Task: estimate the HSE result for Ba₄SrAu₂S₇O [Cm] (remark: doubtful: it includes the strain energy of another functional's geometry).
Answer: energy of mixing ΔE_mix (reference states: Ba₄SrAu₂O₈ and Ba₄SrAu₂S₈, both in space group I4/mmm) 28.47 meV per atom

Q: What does LDA give for Ba₄SrAu₂S₄O₄ [Immm] (remark: doubtful: it includes the strain energy of another functional's geometry)?
A: The energy of mixing ΔE_mix (reference states: Ba₄SrAu₂O₈ and Ba₄SrAu₂S₈, both in space group I4/mmm) is 131.7 meV per atom.

Task: estimate the GGA-PBEsol result for Ba₄SrAu₂S₂O₆ [C2/m] (remark: doubtful: the cell and its end members may not have kept one structure).
Answer: energy of mixing ΔE_mix (reference states: Ba₄SrAu₂O₈ and Ba₄SrAu₂S₈, both in space group I4/mmm) 71.77 meV per atom